decomposition of adsorbed RhCl(CO) to adsorbed RhCl and CO over the rhodium (211) surface with 5.6 preadsorbed CO per square nanometer, 1.07 nm² cell by rev-vdW-DF2 (remark: the saddle has no imaginary mode on a rigid slab; the saddle is mainly another motion than the bond's breaking) -> Rh-C separation at the saddle point for the dissociating bond 3.02 Å, Bader charge on the adsorbate in the transition state (net) -0.34 e, ZPVE correction to the forward barrier height 0.01 eV